Calculated properties

the gas-phase protolysis SiF4 + HN(CH3)2 → SiF3N(CH3)2 + HF / ωB97X-D3(BJ) / length of the newly formed Si–N bond in the first product: 1.67 Å / Mayer's bond order for the new silicon-nitrogen bond in the first-listed product: 1.26 / partial atomic charge (Hirshfeld) on Si in product 1: 0.60 e / length of the newly formed H–F bond in the second product: 0.93 Å / H-F Mayer BO (bond formed, product 2): 0.97
the first transition state in the aqueous cleavage of the Si-N bond of SiH(OH)2-NHSiH3 (a cluster model of silicon nitride) by two HF, 3 further explicit waters, etchant at 1 mol/L, its parts already together, associative path; at this point: Si-F forms / B3LYP-D4/C-PCM / length of the Si–N bond to the leaving group: 1.855 Å / unsigned wavenumber of the imaginary mode: 86 cm-1 / Si···F distance for the bond being formed: 2.522 Å / entering group–reaction centre–leaving group angle: 172 degrees
fourth intermediate in the aqueous cleavage of the Si-N bond of SiCl(OH)2-NHSiH3 (a cluster model of nitride with leftover Cl) by HF with H3PO4, 3 further explicit waters, etchant at 1 mol/L, its parts already together, associative path; at this point: adduct / B3LYP-D4/C-PCM / length of the Si–N bond to the leaving group: 1.967 Å / Si–F distance to the incoming group: 1.628 Å / angle of the new bond relative to the bond to the leaving group: 87 degrees
the intermediate in the aqueous cleavage of the Si-N bond of Si(OH)3-NHSiH3 (a cluster model of silicon nitride) by H3PO4, 1 further explicit water, etchant at 1 mol/L, associative path; at this point: adduct / B3LYP-D4/C-PCM / length of the Si–N bond to the leaving group: 1.980 Å
intermediate in the aqueous cleavage of the Si-N bond of SiF3-N(SiH3)2 (a cluster model of silicon nitride) by acid hydrolysis with H3O⁺, no further explicit waters, etchant at 1 mol/L, associative path; at this point: adduct / B3LYP-D4/C-PCM / length of the Si–N bond to the leaving group: 1.890 Å / Si–O distance to the incoming group: 1.866 Å / angle of the new bond relative to the bond to the leaving group: 176 degrees
product complex of the gas-phase silylation Cu(iPr-amd) + Si2Cl6 → Cu(SiCl3) + SiCl3N(C(CH3)(NCH(CH3)2))(CH(CH3)2), singlet; iPr-amd: N,N'-diisopropylacetamidinate / ωB97X-D3(BJ) / r(Si–N) for the bond made in the reaction: 1.79 Å / Mayer bond index of the Si-N bond that the reaction creates: 1.77
second transition state for Si–N bond breaking in aqueous silicon nitride etching by H2O with the aid of NH3 (cluster model Si(NH2)F2-N(SiH3)2), 3 further explicit waters, etchant at 1 mol/L, associative path; at this point: 2 H transfers / B3LYP-D4/C-PCM / length of the Si–N bond to the leaving group: 1.760 Å / unsigned wavenumber of the imaginary mode: 594 cm-1
transition state of the gas-phase silylation Ir(Me-amd)(CO)2 + Si2H6 → Ir(SiH3)(CO)2 + SiH3N(C(CH3)(NCH3))(CH3), singlet path, step 2 of 2; Me-amd: N,N'-dimethylacetamidinate / ωB97X-D3(BJ) / r(Si–N) for the bond made in the reaction: 2.70 Å / Mayer bond index of the Si-N bond that the reaction creates: 0.16
TS of the silylation SiH3N(CH3)2(g) + Si2Cl6(g) → SiH3SiCl3(g) + SiCl3N(CH3)2(g), on the singlet potential energy surface / ωB97X-D3(BJ) / incipient Si–N bond distance: 1.82 Å / BO_Mayer(Si–N) of the forming bond: 0.89